formula, space group, case, functional, remark, result
KAgTlAlS4, I-4, -, DFT-r2SCAN, -, E_f -0.77 eV/atom
SrCuSi2, Cmcm, -, DFT-PBEsol, -, V/N 18.6 Å^3/atom
LiFeSe2, R-3m, -, SevenNet-0 (machine-learned potential), -, E_f -0.59 eV/atom
CrNi7, Fm-3m, -, DFT-PBEsol, -, V/N 10.6 Å^3/atom
GaSc2N3, Cmcm, Cmcm order with 22% unlike pairs, DFT-r2SCAN, -, configurational energy (Amm2 ordering taken as zero) -27.53 meV atom⁻¹
RuPt, P4/mmm, -, PET-OMAD-S (machine-learned potential), without LO-TO splitting, ω_max(Γ) 206 cm^-1
La4IrRh3Au2, Cm, -, DFT-PBEsol, -, V/N 22.3 Å^3/atom
Cs2LiIrO6, Fm-3m, -, DFT-PBEsol, -, elastic stiffness constant C11 43.82 GPa; elastic stiffness constant C12 45.37 GPa; elastic stiffness constant C44 35.24 GPa
MnNi10, C2/m, +1.2% uniaxial strain along [010], DFT-r2SCAN, -, N(E) within ~0.4 eV of EF 0.974 states/eV per atom; spin polarization near the Fermi level -67.36 %; largest single-site spin moment (m_max) 3.518 Bohr magnetons
Hf2TaSe4Te2, C2/m, +0.75% shear strain between [010] and [001], r2SCAN+D3(BJ), -, N(E) within ~0.2 eV of EF 0.339 states/eV per atom; strain-induced change in total energy 0.144 meV atom⁻¹; shearing stress (τ) 0.237 GPa
C12H8AgN5O3, C2, -, r2SCAN+D3(BJ)-ATM, -, E_f -0.01 eV/atom
Cu2ZnGeS2Se2, C2, -, DFT-PBEsol, -, V/N 19.7 Å^3/atom